First-principles data

Crystal & Symmetry & Case & Functional & Remark & Surface energy γ [J/m²] \\
\hline
D022 Ni$_3$V(100) slab & #139 & t$_{film}$ = 8.7 Å & r²SCAN & doubtful: it includes the strain energy of another functional's geometry & 2.97 \\
ordered Ge$_{0.5}$Sn$_{0.5}$O$_2$(100) slab & #65 & t$_{film}$ = 13.1 Å & rigid-ion Morse (force field) & - & 2.10 \\
ordered In$_{0.5}$Ga$_{0.5}$N(11$\bar{2}$0) slab & #156 & t$_{film}$ = 10.1 Å & PBE+D3(BJ) & doubtful: it includes the strain energy of another functional's geometry & 1.57 \\
AgAl4 & R-3m & (10-11) surface, 10.0 Å film & EAM (force field) & - & 1.06 \\
AlInNSb(11$\bar{2}$0) slab & #160 & t$_{film}$ = 3.8 Å & PET-OMAD-S (machine-learned potential) & - & 0.32 \\
CuAgTi$_4$(110) slab & #123 & t$_{film}$ = 6.2 Å & MACE-MPA-0 (machine-learned potential) & - & 1.60 \\
PtRh(10$\bar{1}$0) slab & #166 & t$_{film}$ = 4.7 Å & r²SCAN & - & 2.14 \\
L12 trinickel aluminide(111) slab & - & t$_{film}$ = 8.1 Å & r²SCAN & doubtful: it includes the strain energy of another functional's geometry & 2.09 \\